DFT results

According to LDA, Zr3As in Pm-3n (remark: without LO-TO splitting) has an ω_max(Γ) of 224 cm^-1.
According to PBEsol, ScIn4N5 in #119 (remark: without LO-TO splitting) has an ω_max(Γ) of 610 cm^-1.